First-principles data

TlCs3F4 (R3m, no. 160), biaxial ε∥ = -2%, (0001) plane / evGW0@r2SCAN / theoretical smallest direct gap 7.513 eV
ordered K0.5Rb0.5AgO2 (Amm2, no. 38), under 5 GPa pressure / TASK / theoretical smallest direct gap 1.765 eV
ordered CsAu3Se1.5S0.5 (Cm, no. 8), same cell size and shape as Fr2Au6Se3S / r²SCAN / theoretical smallest direct gap 2.423 eV
ScZnAsO (P4/nmm) / LAK / theoretical smallest direct gap 1.499 eV
Zn4PbSSe4 (R3m, no. 160) / HSE12s / theoretical smallest direct gap 1.710 eV / hole effective mass mh* harmonically averaged over directions 0.455 m_0
AgBC4N4 (P-43m), +2.25% uniaxial strain along [111], other dimensions held / RS-DDH / theoretical smallest direct gap 8.339 eV
Zn4Mg3S5Se2 (R3m, no. 160) / r²SCAN / theoretical smallest direct gap 2.455 eV
BCl (P42/nmc), at 1 GPa / LDA / theoretical smallest direct gap 2.590 eV
Cs2MgSnTe4 (I-42m) / GW (G0W0@HSE06) / theoretical smallest direct gap 2.954 eV
wurtzite carborundum, under +3% shear between [1-100] and [0001] / SCAN / theoretical smallest direct gap 4.474 eV; vs observed: unstrained SiC (cubic, F-43m): smallest direct gap = 6.0 eV (300 K)
GaB2P2Sb (P3m1, no. 156) / r2SCANh / theoretical smallest direct gap 1.139 eV
orthorhombic zinc silicon nitride, under +3.6% shear between [001] and [100] / MS1 (remark: doubtful: the cell may not be fully relaxed) / theoretical smallest direct gap 3.919 eV